Computed values

orthorhombic V₂Pd₃Pt₃ [Pmmm, orthorhombic] by SevenNet-0 (machine-learned potential) → average volume per atom 14.9 Å^3/atom
orthorhombic CaB₂Se₄ [Cccm, orthorhombic] by PBEsol → average volume per atom 20.4 Å^3/atom